Formula  Symmetry  Method  Mean atomic volume [A^3/atom]
Ge13SiC2  Cm  r2SCAN  19.6
ScPt2Ga  Cmcm  MACE-MPA-0 (machine-learned potential)  16.9